Interstitial K in cubic Y2O3 (Ia-3) was studied in DD-RSH-CAM, where its distance from the K atom to its nearest neighbour, O (charge +1) equals 2.47 Å and its distance from the K atom to its nearest neighbour, O (charge 0) equals 2.43 Å. The point defect K_Bi in Aurivillius-phase SrBi2Ta2O9 (Cmc21, orthorhombic) was studied in DD-RSH-CAM (remark: this charge state isn't settled), where its distance from the K atom to its nearest neighbour, O (charge -2) equals 2.64 Å and its displacement of the K atom from the lattice site (charge -2) equals 0.57 Å. Within DD-RSH-CAM, the point defect K_Sn in rutile SnO2 is found to have a distance from the K atom to its nearest neighbour, O (charge -3) of 2.31 Å and a displacement of the K atom from the lattice site (charge -3) of 0.09 Å. The point defect K_i in ferroelectric orthorhombic HfO2 was studied in DD-RSH-CAM, where its distance from the K atom to its nearest neighbour, O (charge +1) equals 2.26 Å and its distance from the K atom to its nearest neighbour, O (charge 0) equals 2.27 Å. Interstitial K in bixbyite In2O3 (Ia-3) was studied in HSE06 hybrid DFT, where its distance from the K atom to its nearest neighbour, O (charge +1) equals 2.41 Å. Within r2SCAN meta-GGA, the point defect K_Ga in rhombohedral ZnInGaO4 (R3m, rhombohedral) is found to have a distance from the K atom to its nearest neighbour, O (charge -1) of 2.28 Å, a displacement of the K atom from the lattice site (charge -1) of 0.05 Å, a distance from the K atom to its nearest neighbour, O (charge -2) of 2.30 Å and a displacement of the K atom from the lattice site (charge -2) of 0.18 Å. The point defect K_Cu in cubic Cu2O (Pn-3m, cubic) was studied in r2SCAN meta-GGA, where its distance from the K atom to its nearest neighbour, O (charge 0) equals 2.40 Å and its displacement of the K atom from the lattice site (charge 0) equals 0.48 Å.